With r²SCAN, we obtain for orthorhombic Al5 Ir6 Zr1 in Cmmm, orthorhombic an Im ε_inter at ħω = 3 eV of 15 and an Im ε_inter at ħω = 5 eV of 11.
With r²SCAN, we obtain for rhombohedral Ir2 Ta3 V3 in R32, rhombohedral an Im ε_inter at ħω = 0.5 eV of 75, an Im ε_inter at ħω = 0.75 eV of 74, an Im ε_inter at ħω = 1 eV of 54, an Im ε_inter at ħω = 1.25 eV of 45, an Im ε_inter at ħω = 1.5 eV of 38 and an Im ε_inter at ħω = 2 eV of 41.
With r²SCAN, we obtain for tetragonal P4 Rh2 Sr1 in I4/mmm, tetragonal an Im ε_inter at ħω = 0.5 eV of 62, an Im ε_inter at ħω = 0.75 eV of 21, an Im ε_inter at ħω = 1 eV of 11, an Im ε_inter at ħω = 1.25 eV of 8.8, an Im ε_inter at ħω = 1.5 eV of 8.0 and an Im ε_inter at ħω = 2 eV of 11.
Calculations on tetragonal Ag1 Au5 Si1 in P4/mmm, tetragonal with r²SCAN yield an Im ε_inter at ħω = 3 eV of 7.0 and an Im ε_inter at ħω = 5 eV of 4.4.
Calculations on monoclinic Cu1 Ge1 Pd5 in C2/c, monoclinic with r²SCAN yield an Im ε_inter at ħω = 0.5 eV of 90, an Im ε_inter at ħω = 0.75 eV of 48, an Im ε_inter at ħω = 1 eV of 39, an Im ε_inter at ħω = 1.25 eV of 35, an Im ε_inter at ħω = 1.5 eV of 30 and an Im ε_inter at ħω = 2 eV of 20.
Calculations on rhombohedral Cu2 Mg2 Rh1 in R3̄m, rhombohedral with r²SCAN yield an Im ε_inter at ħω = 3 eV of 8.0 and an Im ε_inter at ħω = 5 eV of 5.5.
Calculations on tetragonal Co1 Ni1 Pt6 in P4/mmm, tetragonal with r²SCAN yield an Im ε_inter at ħω = 0.5 eV of 113, an Im ε_inter at ħω = 0.75 eV of 83, an Im ε_inter at ħω = 1 eV of 61, an Im ε_inter at ħω = 1.25 eV of 43, an Im ε_inter at ħω = 1.5 eV of 36 and an Im ε_inter at ħω = 2 eV of 26.
Calculations on tetragonal Ge3 La2 Ni4 Si1 in P4̄m2, tetragonal with r²SCAN yield an Im ε_inter at ħω = 0.5 eV of 66, an Im ε_inter at ħω = 0.75 eV of 37, an Im ε_inter at ħω = 1 eV of 26, an Im ε_inter at ħω = 1.25 eV of 20, an Im ε_inter at ħω = 1.5 eV of 14 and an Im ε_inter at ħω = 2 eV of 12.
With r²SCAN, we obtain for monoclinic Al3 Ga5 in C2/m, monoclinic an Im ε_inter at ħω = 0.5 eV of 219, an Im ε_inter at ħω = 0.75 eV of 100, an Im ε_inter at ħω = 1 eV of 86, an Im ε_inter at ħω = 1.25 eV of 42, an Im ε_inter at ħω = 1.5 eV of 39 and an Im ε_inter at ħω = 2 eV of 15.
With r²SCAN, we obtain for Ca3Mg7Pd4 in C2/m an Im ε_inter at ħω = 3 eV of 4.5 and an Im ε_inter at ħω = 5 eV of 2.9.
Calculations on cubic Ca1 In1 Li2 in Fm3̄m, cubic with r²SCAN yield an Im ε_inter at ħω = 0.5 eV of 26, an Im ε_inter at ħω = 0.75 eV of 9.6, an Im ε_inter at ħω = 1 eV of 4.5, an Im ε_inter at ħω = 1.25 eV of 5.0, an Im ε_inter at ħω = 1.5 eV of 9.6 and an Im ε_inter at ħω = 2 eV of 15.
Calculations on tetragonal Ag1 La1 Ni1 Sn2 in P4/nmm, tetragonal with r²SCAN yield an Im ε_inter at ħω = 3 eV of 12 and an Im ε_inter at ħω = 5 eV of 7.8.